DFT results

crystal & symmetry & system & functional & remark & N(E) within ~0.4 eV of E$_{F}$ [states/eV per atom] \\
\hline
FrPtF$_{6}$ & R$\bar{3}$m & - & r2SCAN & - & 0.972 \\
V$_{3}$Te & Pm$\bar{3}$n & substitutional Ta on the vanadium site ($\mathrm{Ta_{V}}$), site fraction 1/24 & r2SCAN & - & 0.609 \\
MgLu$_{2}$Ge$_{2}$ & P4/mbm & - & r2SCAN & - & 0.249 \\
Hf$_{2}$GaC & P6$_{3}$/mmc & substitutional In on the Ga site (InGa), site fraction 1/8 & r2SCAN & - & 0.280 \\
Ag15In4Sb & P4/mmm & - & MS-B86bl & - & 0.294 \\
Ba$_{5}$Pt$_{2}$In & Fmmm & - & rMS-RPBEl & - & 0.753 \\
MgSc$_{2}$In & P4/mmm & substitutional Hg on the In site (HgIn), site fraction 1/8 & r2SCAN+SOC & doubtful: the average over energy may be far from the value at the Fermi level itself, and can even change the other way & 0.788 \\
Ti$_{4}$O$_{5}$ & I4/m & substitutional Ta on the Ti site (TaTi), x_Ta = 25% & PBEsol & - & 0.434 \\